DFT results

- Cu5Si [P-62m]: LDA enthalpy of formation -0.1 eV atom⁻¹
- PbCuF₆ [No. 147]: LDA density of states within about 0.4 eV of the Fermi energy 0.275 states/eV per atom, spin polarization near EF -32.14 %, largest local magnetic moment (spin contribution) 0.602 μ_B
- Nb2MoGe2 [P4/mbm]: rMS-RPBEl density of states within about 0.2 eV of the Fermi energy 0.608 states/eV per atom
- BiAg₃Rb₂NaSb [No. 160]: HSE06 me* 0.26 m₀
- Ba4Al6O12S [I-43m]: r2SCAN me* 0.43 m₀
- Hg₃MnSe₄ [No. 215]: r2SCAN+rVV10 V/N 28 Å^3/atom
- Al₂TiCa₃O₉ [No. 164]: r2SCAN enthalpy of formation -3.1 eV atom⁻¹
- AgCuHgGeTe4 [C2], I-4 order: HSE06 calculated energy gap 0.2 eV
- Co₂B₃ [No. 194]: LDA enthalpy of formation -0.2 eV atom⁻¹
- HfSeHBr [No. 160]: rev-vdW-DF2 me* 0.61 m₀
- V5Pd2 [I4/mmm]: PET-OMat-S (machine-learned potential) elastic constant C44 32.34 GPa, polycrystalline Poisson's ratio ν (Hill average) 0.398, polycrystalline longitudinal sound velocity 5.279 km s⁻¹, vt (polycrystal) 2.174 km s⁻¹, Debye temperature from elastic wave velocities 303.9 K
- Co₂NbTaSi₄ [No. 115]: PBEsol enthalpy of formation -0.4 eV atom⁻¹